At the DFT-HSE06 level, H_i near the interface of Al0.25Ga0.75N grown pseudomorphically on GaN(0001) (Al0.25Ga0.75N on N-face GaN(000-1), interface 2, 2.5 Å deep in the GaN, 1 N neighbours for q = +1, 3 Ga for q = -1) (remark: one site in one model; a metastable level; this method missed its lab check) shows a vertical level above valence band of GaN (charge 0 to -1) of 3.08 eV, a relaxation energy after the vertical transition (charge 0 to -1) of 1.07 eV, a vertical level above valence band of GaN (charge -1 to 0) of 1.12 eV, a relaxation energy after the vertical transition (charge -1 to 0) of 0.89 eV and a mass-weighted displacement ΔQ between the charge states (0/-1) of 2.1 amu^½ Å.
At the DFT-HSE06 level, near-interface N vacancy in SiO2/GaN(1-100) (3.4 Å inside the GaN layer from interface no. 2, 4-fold Ga coordination) (remark: one site in one model; this method missed its lab check) shows a vertical level above valence band of GaN (charge +1 to 0) of 3.76 eV, a relaxation energy after the vertical transition (charge +1 to 0) of 0.82 eV, a vertical level above valence band of GaN (charge 0 to +1) of 2.08 eV, a relaxation energy after the vertical transition (charge 0 to +1) of 0.86 eV and a mass-weighted displacement ΔQ between the charge states (+1/0) of 4.3 amu^½ Å.
According to DFT-HSE06, near-interface N vacancy in Al2O3/GaN(0001) (interface 1: Ga-polar GaN(0001) against Al2O3, site 1.5 Å into GaN with 4 Ga neighbours) (remark: one site in one model; a metastable level; the defect moves or rebonds away from this site; includes a wider rearrangement of the stack; this method missed its lab check; includes rebonding) has a vertical level above valence band of GaN (charge +2 to +1) of 2.83 eV, a relaxation energy after the vertical transition (charge +2 to +1) of 1.91 eV, a vertical level above valence band of GaN (charge +1 to +2) of -0.31 eV, a relaxation energy after the vertical transition (charge +1 to +2) of 1.23 eV and a mass-weighted displacement ΔQ between the charge states (+2/+1) of 6.1 amu^½ Å.
According to DFT-HSE06, an N vacancy near the interface of Si3N4 on the polar faces of GaN (5.3 Å into the amorphous Si3N4 from interface 2, the N face, (000-1), of GaN against Si3N4, at a site bonded to 3 Si) (remark: one site in one model; the glass itself may hold the carrier; this method missed its lab check) has a vertical level above valence band of GaN (charge 0 to -1) of 3.51 eV, a relaxation energy after the vertical transition (charge 0 to -1) of 0.90 eV, a vertical level above valence band of GaN (charge -1 to 0) of 1.81 eV, a relaxation energy after the vertical transition (charge -1 to 0) of 0.80 eV and a mass-weighted displacement ΔQ between the charge states (0/-1) of 1.8 amu^½ Å.
According to DFT-HSE06, V_N near the Al0.5Ga0.5N/GaN(0001) interface, with the Al0.5Ga0.5N pseudomorphic (6.2 Å inside GaN from its N-polar (000-1) interface with Al0.5Ga0.5N (interface 2), bonded to 4 Ga) (remark: one site in one model; this method missed its lab check) has a vertical level above valence band of GaN (charge +1 to 0) of 3.73 eV, a relaxation energy after the vertical transition (charge +1 to 0) of 0.61 eV, a vertical level above valence band of GaN (charge 0 to +1) of 2.29 eV, a relaxation energy after the vertical transition (charge 0 to +1) of 0.83 eV and a mass-weighted displacement ΔQ between the charge states (+1/0) of 3.3 amu^½ Å.